First-principles data

- interstitial C at the Σ75 (3 -4 0)/(2 -11 10) 52.2° asymmetric grain boundary in CsCl-type NiAl, site ranked 35 of 108 by stability with a machine-learned interatomic potential (1 = most stable), 0.81 solute atoms/nm²: r2SCAN + Landauer transport (remark: this method missed its lab check on pure metals' clean boundaries; may depend on the cell's size; may not be converged) specific resistance added to the clean boundary's 0.092 fΩ m², specific resistance 0.815 fΩ m², mean electron reflection probability (incident from the (3 -4 0) grain) 45.4 %, mean electron reflection probability (incident from the (2 -11 10) grain) 45.9 %, Landauer conductance per area 0.5601 ×10¹⁵ S/m²
- bare non-crystalline InGaZnO4, surface Zn atom (bonded to H and 3 O; 1.1 Å below the adsorbate-free surface's top heavy atom) beside intact adsorbed SiH2I2, at a coverage of 0.86/nm²: r2SCAN ΔSCF on r2SCAN+rVV10 geometries (remark: its lab check passed, but had no case like this; one small patch, and a learned potential made the glass; its calibration, in a metal, may not carry over; at best metastable, as a reacted form is lower) core-level Zn 2p3/2 binding energy (from the vacuum level of the adsorbate-free surface, calibrated to one measured line) 1028.43 eV
- pristine tungsten (110) substrate, C atom (in C5H15N2Si; bonded to 3 H and N; one of 4 alike) of reacted SiMe2(NMe2)2 (split into C5H15N2Si (on W) and CH3 (on W)), at a coverage of 0.88/nm²: r2SCAN+rVV10 (remark: other products may be lower) shortest bond length C-H 1.09 Å, longest bond length C-H 1.10 Å, bond length C-N 1.45 Å, height above the adsorbate-free surface's top heavy atom 5.0 Å
- amorphous HfO2 with 6.7 F per nm², reaction Hf* + F* + HBr(g) → HfBr* + HF(g) at a top Hf atom (originally bonded to 5 F and 1 O), 1.19 nm² cell: rev-vdW-DF2//r2SCAN+rVV10 (remark: not checked against measurements; one patch of a glass that a learned potential made; the surface is metastable, as it has a lower form) reaction energy of the ligand's uptake 0.19 eV